First-principles data

Within transition-state theory on r2SCAN+rVV10, one H2O molecule in vitreous Si₂N₂O (remark: not checked against measurements; a learned potential made the glass; may hold only below about 10^2 Pa; for the intact gas, which may also react with the glass; uncertain by an order of magnitude or more; a real film may be far more permeable; in some cells the gas reacts beyond the saddle) is found to have a decadic logarithm of the gas permeability coefficient in mol/(m s Pa), low-concentration limit, 25 °C, median of 5 model cells of -63.4. One Kr atom in vitreous HfO₂ was studied in transition-state theory on r2SCAN on r2SCAN+rVV10 geometries (remark: not checked against measurements; a learned potential made the glass; uncertain by an order of magnitude or more; a real film may be far more permeable; in some cells the gas only turns or shifts at the saddle, or the barrier is only a lower bound for its path, or a lower path may be missing, or one of the path's saddles is unconfirmed, so the barrier may be too low), where its decadic logarithm of the gas permeability coefficient in mol/(m s Pa), low-concentration limit, 25 °C, median of 5 model cells equals -130.7, its decadic logarithm of the gas permeability coefficient in mol/(m s Pa), low-concentration limit, 200 °C, median of 5 model cells equals -87.7 and its decadic logarithm of the gas permeability coefficient in mol/(m s Pa), low-concentration limit, 400 °C, median of 5 model cells equals -65.9. Within transition-state theory on r2SCAN+rVV10, one H2O molecule in phosphosilicate glass with one P to eight Si (modelled as Si32P4O74) (at one cell's bottleneck, in a ring of 8 Si, 1 P and 9 O atoms, centred 2.15 Å from the nearest atom of the undisturbed glass, closest contact H to O 1.78 Å) (remark: not checked against measurements; the glass is a bond-switching model; uncertain by an order of magnitude or more; a real film may be far more permeable) is found to have a log10 of that cell's dilute-gas permeability in mol/(m s Pa) at 200 °C of -17.9, a log10 of that cell's dilute-gas permeability in mol/(m s Pa) at 400 °C of -17.1 and a log10 of that cell's dilute-gas permeability in mol/(m s Pa) at 900 °C of -16.2. One NO molecule in B- and P-doped silica glass with B:P:Si = 3:2:14 (simulated as Si₂₈B₆P₄O₇₅) was studied in transition-state theory on r2SCAN on r2SCAN+rVV10 geometries (remark: not checked against measurements; the glass is a bond-switching model; the search can miss sites where the gas takes an electron or reacts; uncertain by an order of magnitude or more; a real film may be far more permeable), where its decadic logarithm of the gas permeability coefficient in mol/(m s Pa), low-concentration limit, 25 °C, median of 5 model cells equals -28.5, its decadic logarithm of the gas permeability coefficient in mol/(m s Pa), low-concentration limit, 200 °C, median of 5 model cells equals -23.5, its decadic logarithm of the gas permeability coefficient in mol/(m s Pa), low-concentration limit, 400 °C, median of 5 model cells equals -20.9 and its decadic logarithm of the gas permeability coefficient in mol/(m s Pa), low-concentration limit, 900 °C, median of 5 model cells equals -18.2. Within transition-state theory on r2SCAN on r2SCAN+rVV10 geometries, one H2 molecule in a-SiOₓ (x = 1.75, Si₄₀O₇₀ model) (remark: not checked against measurements; the glass is a bond-switching model; uncertain by an order of magnitude or more; a real film may be far more permeable) is found to have a decadic logarithm of the gas permeability coefficient in mol/(m s Pa), low-concentration limit, 25 °C, median of 5 model cells of -22.5, a decadic logarithm of the gas permeability coefficient in mol/(m s Pa), low-concentration limit, 200 °C, median of 5 model cells of -19.0, a decadic logarithm of the gas permeability coefficient in mol/(m s Pa), low-concentration limit, 400 °C, median of 5 model cells of -17.1 and a decadic logarithm of the gas permeability coefficient in mol/(m s Pa), low-concentration limit, 900 °C, median of 5 model cells of -15.2. Within transition-state theory on rev-vdW-DF2 on r2SCAN+rVV10 geometries, one NH3 molecule in organosilicate glass (SiCOH) with CH2 as a quarter of its bridges (modelled as Si32C16O48H32) (remark: not checked against measurements; the glass is a bond-switching model; may hold only below about 10^4 Pa; uncertain by an order of magnitude or more; a real film may be far more permeable; in some cells a lower path may be missing, or the top is approximate, as no saddle converged, or what the saddle joins is unconfirmed) is found to have a decadic logarithm of the gas permeability coefficient in mol/(m s Pa), low-concentration limit, 25 °C, median of 5 model cells of -23.9. Within transition-state theory on r2SCAN+rVV10, one CO2 molecule in porous organosilicate glass (SiCOH) with two methyl groups to three Si (modelled as Si27C18O45H54) (remark: not checked against measurements; the glass is a bond-switching model; uncertain by an order of magnitude or more; a real film may be far more permeable; in some cells the gas only turns or shifts at the saddle, or the top is approximate, as no saddle converged, or a lower path may be missing, or one of the path's saddles is unconfirmed, so the barrier may be too low) is found to have a decadic logarithm of the gas permeability coefficient in mol/(m s Pa), low-concentration limit, 200 °C, median of 5 model cells of -12.0 and a decadic logarithm of the gas permeability coefficient in mol/(m s Pa), low-concentration limit, 400 °C, median of 5 model cells of -12.4. Within transition-state theory on r2SCAN+rVV10, one N2 molecule in fluorosilicate glass (SiOF) with 7% F (modelled as Si36F8O68) (remark: not checked against measurements; the glass is a bond-switching model; uncertain by an order of magnitude or more; a real film may be far more permeable) is found to have a decadic logarithm of the gas permeability coefficient in mol/(m s Pa), low-concentration limit, 25 °C, median of 5 model cells of -24.4, a decadic logarithm of the gas permeability coefficient in mol/(m s Pa), low-concentration limit, 200 °C, median of 5 model cells of -20.8, a decadic logarithm of the gas permeability coefficient in mol/(m s Pa), low-concentration limit, 400 °C, median of 5 model cells of -19.0 and a decadic logarithm of the gas permeability coefficient in mol/(m s Pa), low-concentration limit, 900 °C, median of 5 model cells of -17.0. Within transition-state theory on r2SCAN+rVV10, one HCl molecule in a-SiCN:H (39 at.% H, Si₃₆N₂₂C₂₈H₅₄) (diffusion bottleneck in a single cell, its center 0.97 Å from the closest atom of the guest-free glass, closest contact d(H···H) = 1.86 Å) (remark: not checked against measurements; the glass is a bond-switching model; may hold only below about 10^4 Pa; for the intact gas, which may also react with the glass; the gas reacts beyond the saddle; one of the path's saddles is unconfirmed, so the barrier may be too low; the top is approximate, as no saddle converged; uncertain by an order of magnitude or more; a real film may be far more permeable) is found to have a log10 of that cell's dilute-gas permeability in mol/(m s Pa) at 25 °C of -27.1. One Ar atom in amorphous C₉₆H₅₄ (a-C:H, [H] = 36 at.%) (bottleneck of a single cell, C27 ring, center 1.47 Å from nearest unperturbed host atom, min. contact Ar–H 2.23 Å) was studied in transition-state theory on r2SCAN+rVV10 (remark: not checked against measurements; the glass is a bond-switching model; uncertain by an order of magnitude or more; a real film may be far more permeable), where its log10 of that cell's dilute-gas permeability in mol/(m s Pa) at 25 °C equals -49.2, its log10 of that cell's dilute-gas permeability in mol/(m s Pa) at 200 °C equals -36.2 and its log10 of that cell's dilute-gas permeability in mol/(m s Pa) at 400 °C equals -29.5. One H2 molecule in hydrogenated silicon nitride glass (SiN:H, H atomic fraction 20%) represented by Si₄₄N₆₂H₂₆ (at the bottleneck of one simulation cell, in a ring of 10 Si and 10 N, centered 1.52 Å from the nearest atom of the unperturbed glass, shortest contact H–H 1.73 Å) was studied in transition-state theory on r2SCAN+rVV10 (remark: not checked against measurements; the glass is a bond-switching model; uncertain by an order of magnitude or more; a real film may be far more permeable), where its log10 of that cell's dilute-gas permeability in mol/(m s Pa) at 25 °C equals -25.4, its log10 of that cell's dilute-gas permeability in mol/(m s Pa) at 200 °C equals -21.0 and its log10 of that cell's dilute-gas permeability in mol/(m s Pa) at 400 °C equals -18.7. One Ar atom in Si₃₀B₈O₇₂ glass (a borosilicate with cation ratio B:Si = 4:15) (at the migration bottleneck of one glass model, inside a ring with 6 Si, 2 B and 8 O members, centred 2.02 Å from the nearest atom before gas insertion, tightest contact 2.57 Å from guest Ar to host O) was studied in transition-state theory on r2SCAN+rVV10 (remark: not checked against measurements; the glass is a bond-switching model; may hold only below about 10^5 Pa; uncertain by an order of magnitude or more; a real film may be far more permeable), where its log10 of that cell's dilute-gas permeability in mol/(m s Pa) at 25 °C equals -35.7.